Compound & Method & Remark & Result \\
\hline
melt-quenched amorphous Ge$_{5}$Si$_{26}$Se$_{56}$S$_{13}$ (at.%) & r²SCAN+rVV10 & a learned potential made the glass; this method failed its lab check; its conductivities tend to be low & Allen-Feldman thermal conductivity (100 K) 0.131 W/(m K); Allen-Feldman thermal conductivity (150 K) 0.143 W/(m K); Allen-Feldman thermal conductivity (200 K) 0.150 W/(m K); Allen-Feldman thermal conductivity (250 K) 0.154 W/(m K); Allen-Feldman thermal conductivity (400 K) 0.160 W/(m K); Allen-Feldman thermal conductivity (500 K) 0.162 W/(m K) \\
melt-quenched amorphous Te$_{50}$S$_{40}$Si$_{10}$ & r²SCAN+rVV10 & a learned potential made the glass; this method failed its lab check; its conductivities tend to be low & Allen-Feldman thermal conductivity (600 K) 0.145 W/(m K) \\
melt-quenched amorphous (HfO$_{2}$)$_{0.837}$(Al$_{2}$O$_{3}$)$_{0.163}$ & r²SCAN+rVV10 & a learned potential made the glass; this method failed its lab check; its conductivities tend to be low & Allen-Feldman thermal conductivity (100 K) 0.383 W/(m K); Allen-Feldman thermal conductivity (150 K) 0.550 W/(m K); Allen-Feldman thermal conductivity (200 K) 0.683 W/(m K); Allen-Feldman thermal conductivity (250 K) 0.784 W/(m K); Allen-Feldman thermal conductivity (400 K) 0.951 W/(m K); Allen-Feldman thermal conductivity (500 K) 1.00 W/(m K) \\
melt-quenched amorphous Ge$_{40}$As$_{17}$Se$_{43}$ (at.%) & r²SCAN+rVV10 & a learned potential made the glass; this method failed its lab check; its conductivities tend to be low & Allen-Feldman thermal conductivity (600 K) 0.191 W/(m K) \\